crystal	space group	method	root-mean-square Fermi velocity [10⁵ m/s]	plasma frequency along a [eV]	plasma frequency along b [eV]	plasma frequency along c [eV]
AlMoSi	Fdd2	r2SCAN	3.43	3.45	3.67	2.97
CoGeHf	Pnma	r2SCAN	2.09	1.64	1.69	1.95